Simulation summary

polar orthorhombic (Pca21) HfO2 with In on 6.25% of the cation sites and compensating vacancies on 1.56% of the O sites, (001) film at -2% biaxial strain, one quasi-random Hf30In2O63 cell, single domain, axis 1 the long one and 3 along the polarization as counted from fluorite; r2SCAN+rVV10; clamped-ion piezoelectric constant e33 0.62 C/m²; internal-strain part of the piezoelectric constant e33 -1.28 C/m²; clamped-ion elastic constant C33 471 GPa
wurtzite-structure AlN containing 25 at.% magnesium and 25 at.% zirconium relative to total cations, stress-free, one quasi-random Al24Mg12Zr12N48 cell, single domain; r2SCAN+rVV10; clamped-ion piezoelectric constant e33 -0.43 C/m²; internal-strain part of the piezoelectric constant e33 3.63 C/m²; clamped-ion elastic constant C33 350 GPa
HfO2 (polar orthorhombic Pca2₁) doped with Ga on 18.8% of the cation sublattice and charge-balanced by vacancies on 4.69% of O sites, stress-free, one quasi-random Hf26Ga6O61 cell, single domain, axis 1 the long one and 3 along the polarization as counted from fluorite; r2SCAN+rVV10; clamped-ion piezoelectric constant e33 0.46 C/m²; internal-strain part of the piezoelectric constant e33 -1.84 C/m²; clamped-ion elastic constant C33 426 GPa
wurtzite AlN with substitutional Ca on 12.5% of cations, charge-compensated by N vacancies on 4.17% of the N sublattice, stress-free, one quasi-random Al42Ca6N46 cell, single domain; r2SCAN+rVV10; clamped-ion piezoelectric constant e33 -0.34 C/m²; internal-strain part of the piezoelectric constant e33 2.03 C/m²; clamped-ion elastic constant C33 406 GPa
w-Al0.75Sc0.25N:Ga with Ga at 50% of cation sites, stress-free, one quasi-random Ga24Sc12Al12N48 cell, single domain; r2SCAN+rVV10; clamped-ion piezoelectric constant e33 -0.77 C/m²; internal-strain part of the piezoelectric constant e33 2.46 C/m²; clamped-ion elastic constant C33 388 GPa
HfO2 (polar orthorhombic Pca2₁) doped with Ni on 3.12% of the cation sublattice and charge-balanced by vacancies on 1.56% of O sites, stress-free, one quasi-random Hf31NiO63 cell, single domain, axis 1 the long one and 3 along the polarization as counted from fluorite; r2SCAN+rVV10; clamped-ion piezoelectric constant e33 0.58 C/m²; internal-strain part of the piezoelectric constant e33 -1.85 C/m²; clamped-ion elastic constant C33 446 GPa
w-Al0.67Sc0.33N:Ga with Ga at 16.7% of cation sites, (0001) film at +1% biaxial strain, one quasi-random Al24Sc16Ga8N48 cell, single domain; r2SCAN+rVV10; clamped-ion piezoelectric constant e33 -0.53 C/m²; internal-strain part of the piezoelectric constant e33 3.24 C/m²; clamped-ion elastic constant C33 352 GPa
wurtzite-structure AlN containing 8.33 at.% calcium and 8.33 at.% titanium relative to total cations, (0001) film at +2% biaxial strain, one quasi-random Al40Ca4Ti4N48 cell, single domain; r2SCAN+rVV10; clamped-ion piezoelectric constant e33 -0.39 C/m²; internal-strain part of the piezoelectric constant e33 2.56 C/m²; clamped-ion elastic constant C33 390 GPa
orthorhombic Pca2₁ Hf0.5Zr0.5O2, (011) film at 0% biaxial strain, one quasi-random Hf16Zr16O64 cell, single domain, axis 1 the long one and 3 along the polarization as counted from fluorite; r2SCAN+rVV10; clamped-ion piezoelectric constant e33 0.64 C/m²; internal-strain part of the piezoelectric constant e33 -2.15 C/m²; clamped-ion elastic constant C33 438 GPa
w-ZnO:Be with Be at 8.33% of cation sites, (0001) film at +2% biaxial strain, one quasi-random Zn44Be4O48 cell, single domain; r2SCAN+rVV10; clamped-ion piezoelectric constant e33 -0.61 C/m²; internal-strain part of the piezoelectric constant e33 2.21 C/m²; clamped-ion elastic constant C33 296 GPa
wurtzite-structure GaN containing 8.33 at.% beryllium and 8.33 at.% tin relative to total cations, stress-free, one quasi-random Ga40Be4Sn4N48 cell, single domain; r2SCAN+rVV10; clamped-ion piezoelectric constant e33 -0.81 C/m²; internal-strain part of the piezoelectric constant e33 1.63 C/m²; clamped-ion elastic constant C33 455 GPa
w-AlN:Dy with Dy at 8.33% of cation sites, stress-free, one quasi-random Al44Dy4N48 cell, single domain; r2SCAN+rVV10; clamped-ion piezoelectric constant e33 -0.47 C/m²; internal-strain part of the piezoelectric constant e33 2.13 C/m²; clamped-ion elastic constant C33 439 GPa
wurtzite-structure ZnO containing 8.33 at.% lithium and 8.33 at.% boron relative to total cations, stress-free, one quasi-random Zn40Li4B4O48 cell, single domain; r2SCAN+rVV10; clamped-ion piezoelectric constant e33 -0.60 C/m²; internal-strain part of the piezoelectric constant e33 2.07 C/m²; clamped-ion elastic constant C33 334 GPa
w-AlN:Sc with Sc at 8.33% of cation sites, (0001) film at -2% biaxial strain, one quasi-random Al44Sc4N48 cell, single domain; r2SCAN+rVV10; clamped-ion piezoelectric constant e33 -0.57 C/m²; internal-strain part of the piezoelectric constant e33 1.88 C/m²; clamped-ion elastic constant C33 483 GPa
polar orthorhombic Hf0.75Zr0.25O2 (S.G. 29, Pca21), 6.25% O site vacancies, uncompensated, stress-free, one quasi-random Hf24Zr8O60 cell, single domain, axis 1 the long one and 3 along the polarization as counted from fluorite; r2SCAN+rVV10; clamped-ion piezoelectric constant e33 0.61 C/m²; internal-strain part of the piezoelectric constant e33 -2.47 C/m²; clamped-ion elastic constant C33 418 GPa
wz-AlN, (0001) film at +2% biaxial strain, single domain; r2SCAN+rVV10; clamped-ion piezoelectric constant e33 -0.33 C/m²; internal-strain part of the piezoelectric constant e33 2.22 C/m²; clamped-ion elastic constant C33 433 GPa